First-principles data

## orthorhombic RuSi<sub>2</sub> (Cmce, No. 64)
HSE06 results
calculated least direct gap: 1.14 eV
calculated band gap with spin-orbit coupling: 1.12 eV

## tetragonal KAlH<sub>4</sub> (P4/mmm, No. 123)
HSE06 results
calculated least direct gap: 3.87 eV

## MgMnTe2 (P-4m2)
HSE06 results
calculated least direct gap: 3.25 eV

## LiScF4 (I41/a)
HSE06 results
calculated least direct gap: 8.88 eV